First-principles data

RhPt2Si in C2/m
functional: GGA-PBEsol
lattice parameter a: 7.681 Å
b: 7.542 Å
c-axis length: 5.389 Å
density ρ: 15.42 g/cc
avg. NN distance rNN: 2.415 Å
∠(a, c) of the conventional cell: 134.0 °

MgZn3Hg2S5Se in Cm
functional: HSE06 hybrid DFT
lattice parameter a: 17.59 Å
b: 3.990 Å
c-axis length: 8.003 Å
density ρ: 5.230 g/cc
avg. NN distance rNN: 2.418 Å
∠(a, c) of the conventional cell: 103.3 °

Au in Cmcm
functional: GGA-PBEsol
lattice parameter a: 2.867 Å
b: 4.988 Å
c-axis length: 9.522 Å
density ρ: 19.22 g/cc
avg. NN distance rNN: 2.867 Å
mean bond length at the Au site for 12-fold coordination: 2.887 Å
experimental value: Au (fcc, Fm-3m): density = 19.32 g/cm³ (273 K)

Mg3HgS4 in Cmmm
functional: r2SCAN meta-GGA
lattice parameter a: 7.503 Å
b: 10.59 Å
c-axis length: 3.749 Å
density ρ: 4.479 g/cc
avg. NN distance rNN: 2.616 Å

AuAg in R-3m
functional: r2SCAN meta-GGA
lattice parameter a: 2.916 Å
c-axis length: 14.16 Å
density ρ: 14.56 g/cc
avg. NN distance rNN: 2.900 Å

AlB2P3 in P3m1
functional: r2SCAN meta-GGA
lattice parameter a: 3.409 Å
c-axis length: 8.615 Å
density ρ: 2.711 g/cc
avg. NN distance rNN: 2.029 Å

half-Heusler YbPtSb
functional: r2SCAN meta-GGA
lattice parameter a: 6.572 Å
density ρ: 11.47 g/cc
avg. NN distance rNN: 2.846 Å
mean bond length at the Pt site for 8-fold coordination: 2.846 Å
experimental value: a = 6.47 Å (half-Heusler MgAgAs type, X-ray diffraction)

Ti4O in Pm-3m
functional: r2SCAN meta-GGA
lattice parameter a: 4.147 Å
density ρ: 4.830 g/cc
avg. NN distance rNN: 2.245 Å
mean bond length at the O site for 6-fold coordination: 2.074 Å